Calculated properties

[HSE06@PBE] LaYH2O4 (Pm): calculated widest gap near the Fermi level = 5.644 eV, calculated gap between filled and empty levels = 5.644 eV
[DFT (LDA)] ZrO2 (P42/nmc), (100) face, slab thickness = 7.1 Å: electron affinity = 2.71 eV [measured: ZrO2 (phase not stated): electron affinity 2.4 eV]